Computed values

r2SCAN meta-GGA predicts that a (110) slab of Fe₃Pt₇ [C2/m] has a surface energy of 1.96 J/m2. r2SCAN meta-GGA gives a dilute Mg impurity in Nb₂Mo₂C₃ [C2/m] a heat of solution of Mg of 0.27 eV, a heat of solution of Mg at saturation of 0.27 eV and a change of volume by one atom of Mg of -1.5 Å³. r2SCAN meta-GGA predicts that a (010) slab of Rh₇In₃ [P2₁/m] has a work function of 4.73 eV. r²SCAN+rVV10 gives a (112̄0) slab of ZrNiAl-type LaPtSn a surface energy of 1.37 J/m2. HSE06 hybrid DFT predicts that Cs₂Mo₃O₁₀ [C2/c] has a volume of 20.1 Å³/atom. r2SCAN meta-GGA gives Mg₃₁Ru₃₂PbP₃₂ [Cm] a volume of 14.7 Å³/atom. r2SCAN meta-GGA predicts that the (201) surface of FeSi-type OsSi [P213] has a surface energy of 2.42 J/m2. the study of a defect (r²SCAN, against HSE06's band edges) predicts that interstitial Fe in WO3 [P21/c] has a defect's formation energy in mid-gap, under the growth that favours it of -2.50 eV and an interstitial's formation energy in mid-gap, from its element of -3.27 eV. HSE06 hybrid DFT predicts that Ba₂PtO₃ [Immm] has a calculated least direct gap of 1.93 eV and a calculated band gap with spin-orbit coupling of 1.71 eV. r2SCAN meta-GGA gives PtSbTe [P2₁3] a bulk modulus of 101 GPa. r²SCAN+rVV10 predicts that a (201̄) slab of Bi₃InS₆ [P2₁/m] has a surface energy of 0.27 J/m2. r2SCAN meta-GGA gives Mn2Fe3Co6Ge [Immm] a mean energy of a set of vacancies of 1.75 eV. HSE06 hybrid DFT predicts that Cu2GeTe2Se [Cmc21] has a calculated band gap of 0.42 eV. r2SCAN meta-GGA gives Li₂Pt₅Si₃ [Cmc2₁] a shear modulus of 37 GPa and a Young's modulus of 104 GPa. HSE06 hybrid DFT gives CoCrO₄ [Cmcm] an energy of formation of -1.49 eV/atom. BEEF-vdW, on RPBE's structures gives the (001) surface of Co5Al4Ge [P4/mmm] an adsorption energy of H by BEEF-vdW of 0.11 eV, an adsorption energy of CO by BEEF-vdW of -0.48 eV and an adsorption energy of H less that of CO by BEEF-vdW of 0.59 eV.